Computed values

* GdRu2 in Fd-3m, on the lattice of GdFe2: r2SCAN meta-GGA (remark: without LO-TO splitting) highest Γ-point phonon frequency 296 1/cm
* Mg5ZnTe6 in P-31m, +2% uniaxial strain along [0001]: HSE06 hybrid DFT (remark: without LO-TO splitting) highest Γ-point phonon frequency 287 1/cm